First-principles data

| crystal | space group | system | method | remark | result | measured |
|---|---|---|---|---|---|---|
| VRh2Pd intermetallic | P4/mmm | - | DFT (r2SCAN) | - | ρ_calc 11.00 g/cm3; ⟨d_NN⟩ 2.672 Å; length of lattice vector a 3.842 Å; lattice parameter c 3.714 Å; average Pd-site bond length (12 nearest neighbors) 2.687 Å | - |
| HfRuCuSi2 | I-4m2 | +1.5% biaxial strain in the (001) plane | DFT (r2SCAN) | - | minimum optical phonon frequency ω_min at the Γ point (imaginary modes negative) 109.0 1/cm | - |
| Al2Au2Se3S | P1 | - | rev-vdW-DF2 | doubtful: it includes the strain energy of another functional's geometry | mixing enthalpy with respect to P2/c AuAlS2 and P2/c AuAlSe2 7.534 meV per atom | - |
| FeGaSi (iron gallium silicide) | F-43m | - | hybrid DFT (HSE06) | - | bulk modulus 158 GPa | - |
| 27R-carborundum | - | +3% uniaxial strain along [1-100], other dimensions held | hybrid DFT (HSE06) | - | calculated smallest direct gap 4.105 eV; ΔE vs. the undeformed cell 14.65 meV per atom; uniaxial stress (+ tensile, − compressive) 14.91 GPa | unstrained SiC (3C, F-43m): smallest direct gap 6.0 eV (298 K) |
| Ca2Mg3InZn4 | C222 | - | r2SCAN+rVV10 | doubtful: it includes the strain energy of another functional's geometry | mixing enthalpy with respect to I4/mmm CaMg2Zn2 and I4/mmm CaIn2Zn2 -16.94 meV per atom | - |
| Sn2Ge3S2Se3 | R3m | - | hybrid DFT (HSE06) | - | cell volume per atom 24.1 Å^3/atom | - |
| PbGe2Br6 | C2/m | - | DFT-LDA | doubtful: it relaxed to a cell whose proportions differ from the given one's by over 8% | formation enthalpy -0.96 eV per atom | - |
| HfRu2B2 (hafnium ruthenium boride) | I4/mmm | - | optB88-vdW | - | mean density of states in a window of roughly ±0.2 eV centred on E_F 0.601 states/eV per atom | - |
| scandium oxysulphide | P-3m1 | - | PET-OMat-S+D3(BJ) (machine-learned potential) | - | elastic modulus C44 91.49 GPa; ν_H 0.276; polycrystalline longitudinal elastic wave velocity v_l 7.966 km s⁻¹; polycrystalline transverse sound velocity 4.431 km s⁻¹; Debye temperature derived from elastic moduli 618.3 K | - |
| LaCO3F | P-62m | +2.4% shear strain between [0001] and [11-20] | DFT-LDA | - | calculated energy band gap 4.26 eV | - |
| thortveitite (scandium pyrosilicate) | - | at 12 GPa | DFT (PBEsol) | - | minimum optical phonon frequency ω_min at the Γ point (imaginary modes negative) 116.5 1/cm | - |
| ZnCd4SeTe4 | I-4m2 | -1.5% biaxial strain in the (001) plane | PET-MAD-S 1.6 (machine-learned potential) | - | minimum optical phonon frequency ω_min at the Γ point (imaginary modes negative) 29.94 1/cm | - |
| Cu2Rh3Al5 intermetallic | P4/mmm | - | MACE-MPA-0 (machine-learned potential) | - | cell volume per atom 13.3 Å^3/atom | - |
| B3Al2P4As | R3m | - | AM05 | - | mean density of states in a window of roughly ±0.2 eV centred on E_F 0.097 states/eV per atom | - |
| Sr2HgP2 | I4/mmm | - | BLYP | - | minimum optical phonon frequency ω_min at the Γ point (imaginary modes negative) 46.36 1/cm | - |
| Sn2HfS5Se | P3m1 | - | BEEF-vdW | doubtful: it relaxed to a cell whose proportions differ from the given one's by over 8% | conduction-band effective mass 0.56 m_e | - |
| MgCdZnS3 (magnesium cadmium zinc sulfide) | R3m | +1% uniaxial strain along [11-20] | HSE12s | - | calculated energy band gap 2.95 eV | - |
| MgTaIr2 intermetallic | P4/mmm | - | SevenNet-l3i5 (machine-learned potential) | - | minimum optical phonon frequency ω_min at the Γ point (imaginary modes negative) 83.17 1/cm | - |
| Ir4As4Se3S | R3 | - | hybrid DFT (HSE06) | - | cell volume per atom 17.1 Å^3/atom | - |
| LiBeP (lithium beryllium phosphide) | F-43m | - | PET-OMAD-S (machine-learned potential) | - | minimum optical phonon frequency ω_min at the Γ point (imaginary modes negative) 454.5 1/cm | - |
| SrRhSn | P4/nmm | - | hybrid DFT (HSE06) | - | formation enthalpy -0.73 eV per atom | - |
| Al2B | R-3m | - | r2SCAN+D3(BJ) | - | cell volume per atom 12.4 Å^3/atom | - |
| MgTiNi4 intermetallic | F-43m | - | hybrid DFT (HSE06) | - | mean density of states in a window of roughly ±0.2 eV centred on E_F 0.494 states/eV per atom | - |